First-principles data

When the initial uptake of tetrakis(tert-butoxo)hafnium after the inhibitor aniline (100 Pa; a full layer wherever it stays) on bare Cu(111) against amorphous Si$_3$N$_4$ having 4.3 NH$_2$ and 4.3 NH sites per nm² (precursor at 10 Pa) is calculated with transition-state theory on rev-vdW-DF2//r2SCAN+rVV10 (no better than guessing on published processes) (remark: this method missed its lab check on sticking probabilities; first steps on ideal surfaces, not a film's selectivity; one patch of a glass that a learned potential made; the limits are for a further step that takes 1 s or no time; the slab has a lower form; this approach missed its lab check on selectivity; uptake on Cu(111) is rough), the lower limit of log10 of the uptake rate on Cu(111) over that on Si3N4 (250 °C) is -3.2, the lower limit of log10 of the uptake rate on Cu(111) over that on Si3N4 (350 °C) is -4.1, the upper limit of log10 of the uptake rate on Cu(111) over that on Si3N4 (250 °C) is -0.3 and the upper limit of log10 of the uptake rate on Cu(111) over that on Si3N4 (350 °C) is 0.2.